Computed values

crystal; symmetry; system; measured; method; remark; result
ScInN2; P3m1; -; -; LDA; -; electron band mass 0.22 m₀
Sn2Si3Ge5; Cm; -; -; r2SCAN; -; mean density of states in a window of roughly ±0.4 eV centred on EF 0.057 states/eV per atom
Nb₂Zr₂Ba₃O₁₂; R3̄m; -; -; SevenNet-l3i5 (machine-learned potential); -; compression modulus 159 GPa
Pd; -; -; bulk modulus = 193.06 GPa (cubic, 298 K); r2SCAN; -; compression modulus 188 GPa
SnZrSe₄; P2/m; two-dimensional (2D) nanosheet, 1 layer; -; r2SCAN; -; mean density of states in a window of roughly ±0.2 eV centred on EF 0.163 states/eV per atom
zinc-blende GaN; F-43m; (110) surface, 11.0 Å film; "GaN (P63mc): ionisation energy = 7.5 eV (p-type; sum of electron affinity and band gap)"; PBE+D2; -; ionization potential 5.68 eV
tau-Ni₂₃B₆; -; Niᵢ (q = 0) defect, 29-atom cell, B-rich; -; r2SCAN; doubtful: it includes the strain energy of another functional's geometry; formation energy E_f 1.05 eV
WO₂; P6₃/mmc; -; -; PBE; -; calculated Eg 1.07 eV
SnZrS₄; P2/m; two-dimensional (2D) nanosheet, 1 layer; -; HSE03; -; calculated min. direct gap 1.594 eV
GeC; -; two-dimensional (2D) nanosheet; -; SCAN; -; conduction band minimum below the vacuum level 2.79 eV
Ge3Si; P63mc; -; -; GLLB-SC; -; calculated min. direct gap 0.448 eV
Ga₃Al₃As₄Sb₂; Cm; -; -; r2SCAN; -; "hole effective mass (harmonic mean over directions) 0.175 m₀; mixing energy relative to Al₃As₂Sb and Ga₃As₂Sb in the Imm2 structure 3.713 meV/atom"